Simulation summary

[r²SCAN+rVV10] benzene adsorbed on bare Ge(100), with buckled dimers (p(2×2)), coverage 0.78 per nm², intact: length of the shortest adsorbate-to-surface C-Ge bond = 2.06 Å, largest change in C-C bond length on adsorption = 0.095 Å